First-principles data

Task: estimate the rev-vdW-DF2//r²SCAN+rVV10 result for the removal of one surface atom as SiCl4(g) on Si(111):H, one H on each top Si atom, after substituting Cl for 7.8 H per nm² (1.15 nm² supercell) (remark: not checked against measurements; an upper bound; its electronic state is in doubt).
Answer: removal energy (at the easiest site found, with any ligands taken from the surface) 6.02 eV